Computed values

Y2CuZnSb2O2 (P-4m2) / MACE-MPA-0 (machine-learned potential) / B_0: 77 GPa
MgY2ScO (P4/mmm) / SCAN+rVV10 / average volume per atom: 20.8 Å³/atom